First-principles data

Task: estimate the transition-state theory on rev-vdW-DF2//r²SCAN+rVV10 result for bis(cyclopentadienyl)dimethylhafnium adsorbed on a full inhibitor layer of butanal (bound by butanal → C4H8O*; 0.9 per nm²) on amorphous Si3N4 with 4.3 NH2 and 4.3 NH per nm² (1.16 nm² cell, gas at 10 Pa) (remark: not checked against measurements; one patch of a glass that a learned potential made; the slab has a lower form; with estimated vibrations).
Answer: log10(equilibrium coverage) of the molecularly adsorbed species at 250 °C, as a fraction of sites and with reactions neglected -7.4

Q: What does transition-state theory on HSE06-D3(BJ)//r²SCAN+rVV10 give for benzoic acid adsorbed on a-Al₂O₃ with a surface OH coverage of 7.2 per nm² (1.11 nm² cell, gas at 10 Pa) (remark: not checked against measurements; includes a surface proton's move; one patch of a glass that a learned potential made; the slab has a lower form)?
A: The log10(equilibrium coverage) of the molecularly adsorbed species at 250 °C, as a fraction of sites and with reactions neglected is -0.1.

Q: What does transition-state theory on rev-vdW-DF2//r²SCAN+rVV10 give for MoO2Cl2 adsorbed on a full inhibitor layer of acetic acid (bound by AcOH → C2H3O2* + ½ H2; 6.7 per nm²) on bare (111) face of copper (1.48 nm² cell, gas at 10 Pa) (remark: not checked against measurements; with estimated vibrations)?
A: The log10(equilibrium coverage) of the molecularly adsorbed species at 400 °C, as a fraction of sites and with reactions neglected is -10.1.

Task: estimate the transition-state theory on ωB97M-V//r²SCAN+rVV10 result for HfI4 adsorbed on a full inhibitor layer of butylphosphonic acid (bound by BuPO3H2 + OH* → PC4H10O3* + H2O; 3.3 per nm²) on amorphous HfO2 with 6.7 OH per nm² (1.19 nm² cell, gas at 10 Pa) (remark: not checked against measurements; one patch of a glass that a learned potential made; with estimated vibrations).
Answer: log10(equilibrium coverage) of the molecularly adsorbed species at 250 °C, as a fraction of sites and with reactions neglected -7.8

Task: estimate the transition-state theory on optB88-vdW//r²SCAN+rVV10 result for Mo(CO)6 adsorbed on a full inhibitor layer of benzaldehyde (bound by benzaldehyde → C7H5O* + ½ H2; 2.0 per nm²) on bare (110) face of tungsten (1.48 nm² cell, gas at 10 Pa) (remark: not checked against measurements; with estimated vibrations).
Answer: log10(equilibrium coverage) of the molecularly adsorbed species at 250 °C, as a fraction of sites and with reactions neglected -10.3

Q: What does transition-state theory on HSE06-D3(BJ)//r²SCAN+rVV10 give for tricarbonyl(trimethylenemethane)ruthenium adsorbed on a full inhibitor layer of acetic acid (bound by AcOH + OH* → C2H3O2* + H2O; 3.4 per nm²) on a-SiO₂ with a surface OH coverage of 4.1 per nm² (1.45 nm² cell, gas at 10 Pa) (remark: not checked against measurements; one patch of a glass that a learned potential made; the slab has a lower form; with estimated vibrations)?
A: The log10(equilibrium coverage) of the molecularly adsorbed species at 250 °C, as a fraction of sites and with reactions neglected is -8.3.

Q: What does transition-state theory on r²SCAN+rVV10 give for tricarbonyl(trimethylenemethane)ruthenium adsorbed on a full inhibitor layer of benzenethiol (bound by PhSH → C6H5* + S* + ½ H2; 1.9 per nm²), less one molecule per cell, on bare Ru(0001) (1.57 nm² cell, gas at 10 Pa) (remark: not checked against measurements; with estimated vibrations)?
A: The log10(equilibrium coverage) of the molecularly adsorbed species at 250 °C, as a fraction of sites and with reactions neglected is 0.0.

Task: estimate the transition-state theory on optB88-vdW//r²SCAN+rVV10 result for tetraisopropoxohafnium adsorbed on a-Ta₂O₅ with a surface OH coverage of 4.7 per nm² (1.27 nm² cell, gas at 10 Pa) (remark: not checked against measurements; one patch of a glass that a learned potential made; the adsorbed molecule has a nearly broken bond; the slab has a lower form).
Answer: log10(equilibrium coverage) of the molecularly adsorbed species at 250 °C, as a fraction of sites and with reactions neglected 0.0

Q: What does transition-state theory on rev-vdW-DF2//r²SCAN+rVV10 give for Mo(C6H6)2 adsorbed on a full inhibitor layer of acetic acid (bound by AcOH → C2H3O* + O* + ½ H2; 3.9 per nm²) on bare (110) face of molybdenum (1.54 nm² cell, gas at 10 Pa) (remark: not checked against measurements; a structure isn't fully relaxed; with estimated vibrations)?
A: The log10(equilibrium coverage) of the molecularly adsorbed species at 250 °C, as a fraction of sites and with reactions neglected is -3.2.

Q: What does transition-state theory on r²SCAN+rVV10 give for MoO2Cl2 adsorbed on a full inhibitor layer of thiophene (bound by thiophene → C4H3S* + ½ H2; 3.9 per nm²), less one molecule per cell, on clean TiN(100) (1.78 nm² cell, gas at 10 Pa) (remark: not checked against measurements; its electronic state is in doubt; with estimated vibrations)?
A: The log10(equilibrium coverage) of the molecularly adsorbed species at 400 °C, as a fraction of sites and with reactions neglected is 0.0.

Task: estimate the transition-state theory on r²SCAN+rVV10 result for PCl3 adsorbed on Ge(100) (2×1) reconstructed surface with every dimer atom capped by one H (1.28 nm² cell, gas at 10 Pa) (remark: not checked against measurements).
Answer: log10(equilibrium coverage) of the molecularly adsorbed species at 250 °C, as a fraction of sites and with reactions neglected -9.7

Task: estimate the transition-state theory on rev-vdW-DF2//r²SCAN+rVV10 result for bis(ethylbenzene)molybdenum adsorbed on AlN(0001), with NH2 on three in four of the top Al atoms and NH3 on the rest (1.00 nm² cell, gas at 10 Pa) (remark: not checked against measurements; a structure isn't fully relaxed; the polar slab has an unscreened field).
Answer: log10(equilibrium coverage) of the molecularly adsorbed species at 250 °C, as a fraction of sites and with reactions neglected -7.1

Task: estimate the transition-state theory on ωB97M-V//r²SCAN+rVV10 result for methylsilane adsorbed on Si(100)-(2×1), with one H on each dimer atom (1.18 nm² cell, gas at 10 Pa) (remark: not checked against measurements).
Answer: log10(equilibrium coverage) of the molecularly adsorbed species at 250 °C, as a fraction of sites and with reactions neglected -8.4

Q: What does transition-state theory on HSE06-D3(BJ)//r²SCAN+rVV10 give for MoCl5 adsorbed on a full inhibitor layer of aniline (bound by aniline + OH* → C6H6N* + H2O; 2.3 per nm²), less one molecule per cell, on hydroxylated monoclinic ZrO₂ (-111) surface with a bridging OH density of 4.5 nm⁻² (1.33 nm² cell, gas at 10 Pa) (remark: not checked against measurements; with estimated vibrations)?
A: The log10(equilibrium coverage) of the molecularly adsorbed species at 400 °C, as a fraction of sites and with reactions neglected is 0.0.

Task: estimate the transition-state theory on optB88-vdW//r²SCAN+rVV10 result for MoO2Cl2 adsorbed on a full inhibitor layer of ethanol (bound by EtOH → C2H5O* + H*; 5.1 per nm²), less one molecule per cell, on bare C54-TiSi2(001) (1.57 nm² cell, gas at 10 Pa) (remark: not checked against measurements; the slab has a lower form; with estimated vibrations).
Answer: log10(equilibrium coverage) of the molecularly adsorbed species at 400 °C, as a fraction of sites and with reactions neglected -1.4